NaTh2S3 (P63/mmc) by r2SCAN => total magnetic moment per atom 0.00 μB per atom
TiVO4(OH) (Cc) by r2SCAN+U+rVV10 => cell volume per atom 12.2 Å3/atom